Calculated properties

MACE-MPA-0 (machine-learned potential) predicts that tetragonal TiTaWPt (space group P4mm) has a V/N of 16.4 Å3/atom.

MS-B86bl gives LiTiPtIn (space group F-43m) a V/N of 15.9 Å3/atom.